* 15R-ZnS (space group R3m), +4.5% biaxial strain in the (0001) plane: PBEsol (remark: doubtful: a label or description may not fit the structure that was computed) calculated smallest direct gap 1.761 eV; vs lab value: unstrained ZnS (cubic, F-43m): band gap 3.68 eV (298 K)